When trigonal lanthanum scandium oxide (LaScO3) [P3m1] is calculated with GGA-PBE, the harmonic average of the effective mass of holes over crystal directions is 1.925 m_0.